Computed values

rSCAN predicts that ordered Sn<sub>0.5</sub>Ge<sub>0.125</sub>Si<sub>0.375</sub> [Pmm2] (biaxial ε<sub>∥</sub> = +2.4%, (010) plane) has a strain energy E<sub>s</sub> of 12.45 meV per atom and an average of the two in-plane principal stresses (tension taken as positive) of 2.837 GPa.

WC gives HgS<sub>3</sub>Se<sub>2</sub>Zn<sub>4</sub> [Cm] (biaxial ε<sub>∥</sub> = +2%, (0001) plane) a strain energy E<sub>s</sub> of 6.113 meV per atom and an average of the two in-plane principal stresses (tension taken as positive) of 2.144 GPa.